DFT results

Task: estimate the B3LYP-D4/C-PCM with no outer waters result for [Pb(C$_{4}$H$_{5}$O$_{6}$)(H$_{2}$O)$_{4}$]⁺ in aqueous solution (roughly square pyramidal, singlet, ligand bound by 1 carboxyl O, protonated at alcohol O ×2 and carboxyl O; ligand, in any protonation state: L-tartrate).
Answer: bond length from Pb to the ligand's carboxyl O 2.495 Å, shortest bond length from Pb to water 2.545 Å and longest bond length from Pb to water 2.685 Å